1. KSe4SiY in P21: DFT (r2SCAN) volume per atom 28.3 Å^3/atom